DFT results

| formula | theory | remark | result |
|---|---|---|---|
| MgTl/a-ZrO$_{2}$ stack | DFT (r2SCAN) | a learned potential made the glass | vacuum work function of the separated metal slab 3.501 eV; work of separation with slabs frozen at the interface geometry 1.635 J/m² |
| InP/In0.9375Al0.0625As0.25P0.75 on InP(110) | HSE06 + spin-orbit coupling | - | E$_{c}$(In$_{0.9375}$Al$_{0.0625}$As$_{0.25}$P$_{0.75}$) - E$_{c}$(InP) -0.020 eV; E$_{v}$(InP) - E$_{v}$(In$_{0.9375}$Al$_{0.0625}$As$_{0.25}$P$_{0.75}$) -0.132 eV; calculated band gap E$_{g}$ of InP 1.384 eV; calculated band gap E$_{g}$ of In$_{0.9375}$Al$_{0.0625}$As$_{0.25}$P$_{0.75}$ 1.232 eV |
| Pm-3n Mo3Ga(100) on Cmcm Ca3VN3(100) | r2SCAN+rVV10 | - | shortest interatomic distance across the interface 1.99 Å; interface dipole potential 2.14 eV |
| Fd-3m ZnGa2O4(110) on Fm-3m LiH(100) | r2SCAN+rVV10 with HSE06 band edges | - | E$_{v}$(ZnGa$_{2}$O$_{4}$) - E$_{v}$(LiH) -1.56 eV; E$_{c}$(ZnGa$_{2}$O$_{4}$) - E$_{c}$(LiH) -1.10 eV |
| ilmenite-type MgTiO$_{3}$ (10$\bar{1}$4)–Ir (111) interface | r2SCAN+rVV10 with HSE06 band edges | - | n-type Schottky barrier height 1.48 eV |
| Ca$_{2}$PI (10$\bar{1}$1) covered by Ga$_{2}$AsP (100) [zincblende (110)] | r2SCAN+rVV10 with HSE06 band edges | - | E$_{v}$(Ga$_{2}$AsP) - E$_{v}$(Ca$_{2}$PI) 0.19 eV; E$_{c}$(Ga$_{2}$AsP) - E$_{c}$(Ca$_{2}$PI) -0.37 eV |
| MoP (0001) deposited on Sb$_{2}$Te$_{3}$ (0001) | r2SCAN+rVV10 | this method failed a lab check: work of separation | work of separation (WoS) 2.54 J/m² |
| largely disordered BeHf/a-Al$_{2}$O$_{3}$ stack | r2SCAN with HSE06 band edges | a learned potential made the glass; doubtful | p-type Schottky barrier height 4.851 eV |